First-principles data

bare Ru(10-10), HfCl4 adsorbed on a full inhibitor layer of aniline (bound by aniline → C6H6N* + ½ H2; 3.3 per nm²), 0.92 nm² cell by r2SCAN+rVV10 (remark: r2SCAN+rVV10's magnetism here may be an artefact) -> nearest-neighbor distance from the molecule's Hf to inhibitor N 2.62 Å, precursor Hf height above the top non-hydrogen atom of the undisturbed layer -0.1 Å, total Bader charge of the adsorbed molecule -0.05 e